First-principles data

r²SCAN gives hexagonal ordered Hf0.2Zr0.8 [P-6m2] an enthalpy of formation of 0.0 eV per atom.

rVV10 predicts that the neutral Se vacancy in hexagonal WSeTe [P6_3mc] (24-atom supercell) has an avg. 1NN radial relaxation around the defect (+ outward, − inward) of -0.128 Å and a displacement d_max of the most displaced host atom of 0.157 Å.

GGA-PBEsol predicts that As substituting for P (next to 2 Al and 2 Ga) in GaAl2P3 [Imm2] (1 in 15) has a substitution energy of 0.3 eV.

PBE+D3(BJ) gives a trigonal lanthanum oxyselenide(11-20) slab [P-3m1] (film 6.1 angstroms in thickness) an E_vac − E_VBM of 3.8 eV.